Simulation summary

According to hybrid DFT (HSE06), Fe on In's site in bixbyite In2O3 in Ia-3 (charge +1, spin 2, on the In site with 6 O at a mean 2.19 Å, about C2 symmetry, nucleus: In with 6 O at 2.17 to 2.21 Å, 3.36 Å from the atom with the most spin, mean of 2 alike) has a quadrupole coupling eQVzz/h of ¹¹⁵In of 168 MHz, a field-gradient asymmetry η of 0.13, a net spin on the atom (in its Voronoi cell) of 0.003 electrons, a net s spin on the atom (in its PAW sphere) of 0.001 electrons and a net p spin on the atom (in its PAW sphere) of 0.002 electrons. According to DD-PBE0 on HSE06 geometries, N on O's site next to a vacancy of O in InGaZnO4 in P2/m (Ga and Zn ordered in rows, charge 0, spin 1/2, on the O site with 2 Ga and 2 Zn at a mean 1.99 Å and the O site with 2 Ga and 2 Zn at a mean 2.03 Å, about C1 symmetry, nucleus: In with 6 O at 2.15 to 2.23 Å, 3.64 Å from the atom with the most spin) (remark: this charge is never the stable one) has a quadrupole coupling eQVzz/h of ¹¹⁵In of 155 MHz and a net spin on the atom (in its Voronoi cell) of 0.004 electrons.